First-principles data

elemental silicon, sulfur–selenium complex (S(Si)–Se(Si)), charge 0, atom: S with 3 Si at 2.30 Å, part of the defect by r2SCAN ΔSCF (remark: such values missed their lab check, which had only other elements; one k-point can split like atoms by about 0.3 eV; less sure, as charge may have moved towards the hole) -> core-level S 2p binding-energy shift (relative to S on Si's site at charge 0) -0.54 eV, final-state (screening) part of the S 2p shift (relative to S on Si's site at charge 0) 0.20 eV
α-quartz SiO2 (P3221), Ga on Si's site next to S on O's site, charge +1, atom: S with 1 O at 1.65 Å, 1 Si at 2.25 Å and 1 Ga at 2.34 Å, part of the defect by r2SCAN ΔSCF (remark: such values missed their lab check, which had only other elements) -> core-level S 2p binding-energy shift (relative to S on O's site at charge 0) 3.82 eV, initial-state part of the S 2p shift (relative to S on O's site at charge 0) 4.14 eV, final-state (screening) part of the S 2p shift (relative to S on O's site at charge 0) -0.32 eV